| compound | symmetry | system | theory | remark | result |
|---|---|---|---|---|---|
| amorphous Ta2O5 with 4.7 OH per nm² | - | reaction Ru(acac)3 → Ru(acac)2* + acac* (Ru(acac)3 = tris(acetylacetonato)ruthenium), 1.27 nm² cell | r2SCAN+rVV10 | not checked against measurements; one patch of a glass that a learned potential made; other bonds change too; the slab has a lower form | ΔEr for forming the adsorbed products from the non-interacting reactants, with the surface annealed 0.08 eV |
| neutral Cl atom interacting with a neutral Zr atom in vacuum | - | most stable electronic state found, plus sign indicates excess positive charge on the Zr side | scalar-relativistic r2SCAN | - | μ at 0.6 Å separation -1.14 D; μ at 0.7 Å separation 1.84 D; μ at 0.8 Å separation 1.66 D; μ at 0.9 Å separation 0.04 D; μ at 1 Å separation 1.34 D; μ at 1.1 Å separation 0.71 D |
| β-gallium(III) oxide | #12 | Zr-for-Ga substitution (Zr_{Ga}), charge +1, on the Ga site with 6 O at 1.94 to 2.07 Å, atom: Ga with 4 O at 1.82 to 1.86 Å, 3.3 Å from the defect | HSE06 ΔSCF on r2SCAN geometries | such values missed their lab check, which had only other elements | Ga 2p core-level shift relative to the same site in the perfect crystal 0.49 eV; Ga 2p core-level binding energy shift relative to the average over Ga sites in the perfect crystal 0.53 eV |
| the first transition state in the aqueous cleavage of the Si-N bond of Si(NH2)3-NHSi(NH2)3 (a cluster model of silicon nitride) by F⁻ | - | 3 further explicit waters, etchant at 1 mol/L, associative path; at this point: Si-F forms | ωB97M-V/SMD//B3LYP-D4 | - | Si-N Wiberg bond order (bond to the leaving group) 0.74; IAO charge on the central Si atom 1.72 e; IAO partial charge of the leaving nitrogen atom -1.20 e; WBI(Si–F, forming) 0.19 |